ordered In₀.₅Al₀.₅Sb₀.₇₅As₀.₂₅ in R3m, no. 160, using the Ga₂Al₂Sb₃As cell parameters / GGA-PBE (remark: without LO-TO splitting) / maximum zone-center phonon frequency (no LO-TO splitting): 373 1/cm